First-principles data

When wurtzite InN (space group P63mc) is calculated with r²SCAN, the distance from In to N (the 3 nearest N) is 2.16 Å, the stretching force constant between In and N (the 3 nearest N) is 7.0 eV/Å², the distance from In to N (the 4th nearest N) is 2.17 Å and the stretching force constant between In and N (the 4th nearest N) is 6.5 eV/Å².